Task: estimate the r2SCAN-D4//ωB97X-D3(BJ) result for gaseous SO2I2 (name: diiododioxosulfur) (remark: not checked against measurements).
Answer: vertical ionization energy 9.66 eV, adiabatic ionization energy (the cation is in loosely held pieces) 8.18 eV, vertical electron affinity 2.29 eV, adiabatic electron affinity 3.60 eV and anion vertical detachment energy 3.91 eV